Simulation summary

GaB3N3Sb (Pmm2, No. 25), at 2 GPa; rev-vdW-DF2; average DOS within approximately ±0.2 eV of the Fermi level 0.114 states/eV per atom
PtTiSe4 (P2/m, No. 10); vdW-DF-C09 (remark: doubtful); average DOS within approximately ±0.2 eV of the Fermi level 0.251 states/eV per atom
Ba2MgOsO6 (Fm-3m), at 3 GPa; DFT (LDA); average DOS within approximately ±0.2 eV of the Fermi level 0.672 states/eV per atom; largest atomic spin magnetic moment 0.002 μB
NiRu (R-3m), on the lattice of NiCu; DFT (PBEsol); average DOS within approximately ±0.2 eV of the Fermi level 1.098 states/eV per atom; mean magnitude of the group velocity on the Fermi surface 4.255 10⁵ m/s; largest atomic spin magnetic moment 0.000 μB
TiLaO2Se (P4/mmm, No. 123); AM05; average DOS within approximately ±0.2 eV of the Fermi level 0.364 states/eV per atom
Ni2PtTiSi4 (Pm, No. 6), at 10 GPa; DFT (LDA) (remark: doubtful: the average over energy may be far from the value at the Fermi level itself, and can even change the other way); average DOS within approximately ±0.2 eV of the Fermi level 0.537 states/eV per atom
Hf2Ti3N5 (R-3m), -1% uniaxial strain along [0001]; DFT (PBE); average DOS within approximately ±0.2 eV of the Fermi level 0.401 states/eV per atom; strain-induced change in total energy 1.174 meV/atom; uniaxial stress σ (positive in tension) -3.562 GPa
MoTaN2 (P-3m1, No. 164), +0.8% biaxial strain in the (10-10) plane; BLYP; average DOS within approximately ±0.2 eV of the Fermi level 0.443 states/eV per atom; mean magnitude of the group velocity on the Fermi surface 5.561 10⁵ m/s; strain-induced change in total energy 2.652 meV/atom; average of the two in-plane principal stresses (tension taken as positive) 4.874 GPa